First-principles data

DFT (PBEsol) gives BaGa9K2 (I-4m2, #119) a volumetric mass density of 4.96 g/cc and a total DOS at the Fermi energy of 0.42 per eV per atom.